Crystal & System & Method & Remark & Result \\
\hline
adsorbed Si$_{3}$H$_{8}$ + adsorbed I → adsorbed SiH$_{3}$SiH$_{2}$SiH$_{2}$ + adsorbed HI on Si-terminated TaSi$_{2}$(10$\bar{1}$2) & - & harmonic transition-state theory on RPBE//rev-vdW-DF2 & only an estimate, as no saddle converged & log10 of the backward rate constant in s⁻¹ (300 °C, per site at unit coverages) 7.4 \\
reaction SiH3SiH2* → SiH3* + SiH2* on Mo/Si-terminated tetragonal MoSi2(110) & - & harmonic transition-state theory on RPBE//rev-vdW-DF2 & - & log10 of the backward rate constant in s⁻¹ (300 °C, per site at unit coverages) 8.2 \\
Si$_{2}$H$_{6}$* + I* → SiH$_{3}$SiH$_{2}$* + HI* on Cu(111) & - & harmonic transition-state theory on optB88-vdW//rev-vdW-DF2 & the same calculation in rev-vdW-DF2 missed its lab check on barriers; close to its periodic image, so may depend on the cell's size; only an estimate, as no saddle converged & log10 of the backward rate constant in s⁻¹ (300 °C, per site at unit coverages) 11.3 \\
surface reaction CH$_{2}$OH(ads) → HCHO(ads) + H(ads) on the Mo/N-terminated (001) plane of β-Mo$_{2}$N & - & harmonic transition-state theory on optB88-vdW//rev-vdW-DF2 & the same calculation in rev-vdW-DF2 missed its lab check on barriers & log10 of the backward rate constant in s⁻¹ (300 °C, per site at unit coverages) -0.2 \\
reaction Mo((CH3)3CN)(N(CH3)2)2* → Mo((CH3)3CN)(N(CH3)2)* + N(CH3)2* on Mo(321) & - & harmonic transition-state theory on RPBE//rev-vdW-DF2 & a ligand is bound by another atom than usual & log10 of the backward rate constant in s⁻¹ (300 °C, per site at unit coverages) -4.4 \\
splitting of surface-bound SiI$_{3}$N(CH$_{3}$)$_{2}$ into surface-bound N(CH$_{3}$)$_{2}$ and SiI$_{3}$ on the Si-terminated (210) face of TiSi (b shortest, a longest) & - & harmonic transition-state theory on RPBE//rev-vdW-DF2 & an adsorbate has partly split; only an estimate, as no saddle converged; further bonds break past the saddle & log10 of the backward rate constant in s⁻¹ (300 °C, per site at unit coverages) -3.4 \\
SiH$_{4}$(ads) → SiH$_{3}$(ads) + H(ads) on acetylacetonate-covered Rh(111) (1.3 ligands/nm²) & 1.57 nm² cell, acac: acetylacetonate & harmonic transition-state theory on rev-vdW-DF2 & this method missed its lab check on clean surfaces' barriers; a bond is so stretched that an adsorbate may be little more than its pieces; an adsorbed state may be short-lived; the path may rise further; only an estimate, as no saddle converged; further bonds break past the saddle & log10 of the backward rate constant in s⁻¹ (300 °C, per site at unit coverages) -9.3 \\
surface reaction SiF(ads) + H(ads) → HF(ads) + Si(ads) on Ni-terminated δ-Ni$_{2}$Si(100) (lattice parameters b < a < c) & - & harmonic transition-state theory on rev-vdW-DF2 & this method missed its lab check on barriers; the surface itself rearranges & log10 of the backward rate constant in s⁻¹ (300 °C, per site at unit coverages) 8.7 \\
surface reaction cyclo[CH(CH$_{3}$)CH$_{2}$CH$_{2}$CH$_{2}$CH$_{2}$](ads) → cyclo[C(CH$_{3}$)CH$_{2}$CH$_{2}$CH$_{2}$CH$_{2}$](ads) + H(ads) on Pt(111) & - & harmonic transition-state theory on RPBE//rev-vdW-DF2 & - & log10 of the backward rate constant in s⁻¹ (300 °C, per site at unit coverages) 6.7; log10 of the reaction probability per collision from the gas (300 °C) -16.7 \\
the reaction IrCp(CO)2* → IrCp(CO)* + CO* on Ir(211) & - & harmonic transition-state theory on optB88-vdW//rev-vdW-DF2 & the same calculation in rev-vdW-DF2 missed its lab check on barriers; it probably has a faster way to split & log10 of the backward rate constant in s⁻¹ (300 °C, per site at unit coverages) 6.5; log10 of the reaction probability per collision from the gas (300 °C) 0.0 \\
the reaction CoCl2* → CoCl* + Cl* on Al/Co-terminated CoAl(110) & - & harmonic transition-state theory on r²SCAN+rVV10//rev-vdW-DF2 & the same calculation in rev-vdW-DF2 missed its lab check on barriers; the energy of spin polarization is rev-vdW-DF2's; the program warned about an electronic state; may be off by tenths of an eV, from the treatment of spin; may be too high, as its change with spin is borrowed; it probably has a faster way to split; no saddle was found on the path; the slab's lower magnetic state isn't used & log10 of the backward rate constant in s⁻¹ (300 °C, per site at unit coverages) 7.8 \\
AlH(CH$_{3}$)$_{2}$Cl* + Cu* -> AlH(CH$_{3}$)Cl* + Cu(CH$_{3}$)* step on the Al-terminated θ-CuAl$_{2}$(001) slab & - & harmonic transition-state theory on RPBE//rev-vdW-DF2 & further bonds break past the saddle & log10 of the backward rate constant in s⁻¹ (300 °C, per site at unit coverages) 1.4 \\
the reaction I2* → 2 I* on Al/Ir-terminated IrAl(110) & - & harmonic transition-state theory on rev-vdW-DF2 & this method missed its lab check on barriers; no saddle, as the path falls straight to the products; a reactant or product has no intact minimum & log10 of the backward rate constant in s⁻¹ (300 °C, per site at unit coverages) -9.1 \\
Hf(NH$_{2}$)Cl$_{2}$* dissociation to Hf(NH$_{2}$)Cl* + Cl* on the HfN(100) surface exposing both Hf and N & - & harmonic transition-state theory on RPBE//rev-vdW-DF2 & the program warned about an electronic state & log10 of the backward rate constant in s⁻¹ (300 °C, per site at unit coverages) 7.5 \\
the reaction Ru(dmbd)(CO)3* → Ru(CO)3* + dmbd* on Ru/Si-terminated CsCl-type RuSi(110) & dmbd: 2,3-dimethylbutadiene & harmonic transition-state theory on RPBE//rev-vdW-DF2 & the path may rise further; only an estimate, as no saddle converged & log10 of the backward rate constant in s⁻¹ (300 °C, per site at unit coverages) -1.1; log10 of the reaction probability per collision from the gas (300 °C) -18.0 \\
*WOCl$_{3}$ → *WOCl$_{2}$ + *Cl on t-WSi$_{2}$(112) (tetragonal phase, Si-terminated) & - & harmonic transition-state theory on optB88-vdW//rev-vdW-DF2 & the same calculation in rev-vdW-DF2 missed its lab check on barriers & log10 of the backward rate constant in s⁻¹ (300 °C, per site at unit coverages) 4.7 \\